Calculated properties

compound & system & method & remark & Ga 2p3/2 core-level shift with respect to the substrate line [eV] & initial-state Ga 2p3/2 chemical shift referenced to the substrate signal [eV] & relaxation contribution to the Ga 2p3/2 chemical shift with respect to the substrate peak [eV] \\
\hline
bare β-Ga2O3(010) & surface Ga atom (bonded to 3 O, and to N of the adsorbate; 0.2 Å below the adsorbate-free surface's top heavy atom; one of 3 alike) beside intact adsorbed Hf(NMe2)4, coverage 0.73 per nm² & r2SCAN ΔSCF on r2SCAN+rVV10 geometries & its lab check passed, but had no case like this; the surface is metastable, as it has a lower form; partly dissociated, with a bond stretched by over 18%; a bond of the surface opens & -0.14 & 0.10 & -0.24 \\